DFT results

According to r2SCAN, Nb at the Σ7 (321)[-111] symmetric tilt grain boundary in bcc Mo (substituting on the most compressed Mo site, one solute atom per 0.93 nm²) (remark: this method missed its lab check) has a segregation energy from a substitutional site in bulk Mo (negative if bound) of 0.32 eV.